Calculated properties

According to GGA-PBEsol, cubic CaIn$_3$ (space group Pm$\bar{3}$m) has a Debye temperature derived from elastic moduli of 223.8 K. At the r²SCAN level, Mg2HgSSe2 (space group P3m1) shows a volume of 26.1 Å³ per atom. At the LDA+SOC level, TaCu3 (space group P4/mmm) shows a density of states within about 0.2 eV of the Fermi energy of 0.683 states/eV per atom and a ⟨v$_F$⟩ of 4.609 10⁵ m/s. At the GGA-PBEsol level, Sr2AuO4 (space group I4/mmm) shows a bulk modulus B of 122 GPa. At the GGA-PBEsol level, trigonal CsInW$_2$O$_8$ (space group P$\bar{3}$m1) shows an average high-frequency dielectric constant of 2.846, a n$_{avg}$ (long-wavelength limit, mean over directions) of 1.687 and a n$_e$ − n$_o$ of -0.043. According to TM, 1T-TaS$_2$ ((0001) biaxial strain, ε$_∥$ = +2.4%, ε$_⊥$ = 0) has a density of states within about 0.2 eV of the Fermi energy of 0.599 states/eV per atom and a ⟨v$_F$⟩ of 4.701 10⁵ m/s. At the HSE level, tetragonal VW$_2$NbSi$_8$ (space group P4/mmm) shows a density of states within about 0.4 eV of the Fermi energy of 0.216 states/eV per atom. At the GGA-PBEsol level, orthorhombic W$_2$Ru (space group Cmmm) shows a volume of 15.1 Å³ per atom.